{"formula": "LaCl3", "sg": "P-3", "case": "Se substituting for Cl, 1 in 18", "xc": "DFT-PBEsol", "net spin magnetization integrated over the cell [μ_B]": 1, "largest atomic spin magnetic moment [μ_B]": 0.466}
{"formula": "CSi3", "sg": "P3m1", "case": "P substituting for C (site 1 of 2), 1 in 8", "xc": "DFT (r2SCAN)", "a-axis length [Å]": 3.485, "unit cell dimension c [Å]": 11.67, "mean dopant-site bond length (CN = 4) [Å]": 2.313, "volume change per atom [%]": 4.259}
{"formula": "GaVC2", "sg": "P63mc", "case": "(11-20) surface, 6.6 Å film", "xc": "PW91", "computed bandgap [eV]": 0.50}
{"formula": "Be2Mg3O5", "sg": "Imm2", "xc": "DFT-PBEsol", "density ρ [g/cm³]": 2.978, "mean nearest-neighbour distance [Å]": 1.765, "a-axis length [Å]": 3.041, "unit cell dimension b [Å]": 15.98, "unit cell dimension c [Å]": 3.924, "average distance between Mg and its 4 nearest neighbours [Å]": 1.963}
{"formula": "ordered Ta₃Sn₀.₂₅Ge₀.₂₅Si₀.₅", "sg": "Fm3̄", "xc": "PET-OMAD-S (machine-learned potential)", "cell volume per atom [Å^3/atom]": 16.9}
{"formula": "ZrCr₂N₃", "sg": "Fmmm", "case": "neutral C interstitial, 24-atom cell", "xc": "DFT-PBEsol", "largest displacement of a host atom [Å]": 0.739}
{"formula": "YCo₂Ge₂", "sg": "I4/mmm", "case": "(100)-oriented surface, 3.9 Å film", "xc": "r²SCAN+rVV10", "density of states N(E) averaged over approximately E_F ± 0.2 eV [states/eV per atom]": 0.854}
{"formula": "BiSbSeTe₂", "sg": "C2/m", "case": "atomically thin sheet, 1 layer", "xc": "PBE+D3(BJ)", "ΔE_f [eV per atom]": -0.16}
{"formula": "RhCo", "case": "(001)-oriented film, about 8 Å thick ({10-11} on the underlying hexagonal axes)", "xc": "DFT-PBEsol", "E_vac − E_F [eV]": 4.91}
{"formula": "1T-HfS₂", "case": "atomically thin sheet, 1 layer", "xc": "PBE+D3(BJ)", "electron affinity [eV]": 5.12}
{"formula": "ordered Sn₀.₂₅Si₀.₂₅Ge₀.₅", "sg": "I4̄2d", "case": "(110)-oriented surface, 8.3 Å film, hydrogen-capped", "xc": "DFT-PBE", "computed bandgap [eV]": 1.02}
{"formula": "rhombohedral As", "case": "(112̄0)-oriented surface, 13.3 Å film", "xc": "vdW-DF2", "remark": "doubtful: the k-points may have missed a band edge, or a crossing of bands", "ionization potential [eV]": 4.94}